bare a-Al$_{2}$O$_{3}$ surface, surface O atom (bonded to 3 Al; 3.2 Å below the adsorbate-free surface's top heavy atom) beside reacted HF (split into F (on Al) and H (on O)), adsorbed at a surface density of 0.90 × 10¹⁴ per cm² by r²SCAN+rVV10 (remark: one small patch, and a learned potential made the glass; other products may be lower) => distance from O to its nearest bonded Al neighbour 1.80 Å, max. O-Al bond distance 1.96 Å